Rh₃Ga [I4/mmm]; r2SCAN meta-GGA (remark: the crystal is unstable); reaction energy for loss of solid Ga 1.40 eV per Ga atom